Calculated properties

InGaAl2As3Sb [P1], superlattice period 1 + 1 by DFT (PBEsol) -> volume 25.5 Å³ per atom
chalcopyrite zinc tin antimonide by DFT (r2SCAN) -> formation energy -0.11 eV per atom
Zr2GeSiO8 [I-4] by HSE06@PBE -> theoretical band gap 6.19 eV
FeMo [P4/mmm], superlattice period 3 + 3 by DFT (PBE) -> volume 13.7 Å³ per atom
Ga2SeS, sheet by PBE+D3(BJ) (remark: doubtful) -> ionization energy 6.21 eV
CsRbSn2Br6 [P4/mmm], superlattice period 2 + 2 by DFT (LDA) -> formation energy -1.44 eV per atom
TiCrN2 [P4/mmm] by DFT (LDA) -> theoretical band gap 0.00 eV
molybdenum(IV) telluride (MoTe2), sheet, double layer, 180° relative rotation, Te facing a hollow of the other layer by HSE06@PBE -> theoretical band gap 1.49 eV